DFT results

Calculations on BH₃(a) → BH₂(a) + H(a) on Rh(111) precovered with 1.3 hexafluoroacetylacetonato ligands/nm² (1.57 nm² cell, hfac: hexafluoroacetylacetonate) with r2SCAN+rVV10//rev-vdW-DF2 (remark: not checked against measurements; the slab's lower magnetic state isn't used) yield a reaction energy with each species adsorbed separately of -0.05 eV.